Simulation summary

r2SCAN+U gives AgO (P21/c) a total magnetic moment per atom of 0.00 μB per atom.

r2SCAN+U predicts that Mn$_{3}$WO$_{6}$ (R3) has an energy lowering from the most stable collinear to a spiral spin structure of 0.5 meV per magnetic atom.

r2SCAN+U predicts that Cu$_{5}$NiSc$_{6}$O$_{13}$ (P$\bar{6}$m2) has a volume of 12.4 A^3/atom.

r²SCAN predicts that Ni$_{2}$Pd$_{4}$Te (P4/mmm) (remark: the magnetic order is undecided) has a largest atom-resolved magnetic moment of 1.30 μB, a volume magnetization μ$_{0M}$ of 0.23 T and an abs(P(E$_{F}$)) of 28 %.